Computed values

Formula & Symmetry & System & Theory & Volume per atom [A^3/atom] \\
\hline
intermetallic La₄Au₂Zn₃Ag₃ & #42 & - & HSE03 & 24.1 \\
mercury platinum chloride (HgPtCl₆) & #12 & -1.5% uniaxial strain along [001] & MACE-MPA-0+D3(BJ) (machine-learned potential) & 24.8 \\
intermetallic Sr₂AgMg & #38 & - & DFT (r2SCAN) & 35.5 \\
intermetallic MnCo₂Pd & #99 & - & DFT-PBEsol & 12.3 \\